r2SCAN meta-GGA predicts that ordered BaHf₀.₈₇₅Ti₀.₁₂₅O₃ (space group P4mm, No. 99) has a volume of 14 Å³/atom.
r2SCAN meta-GGA predicts that MgCuIn (space group F4̄3m, No. 216) has an energy of formation of -0.1 eV/atom.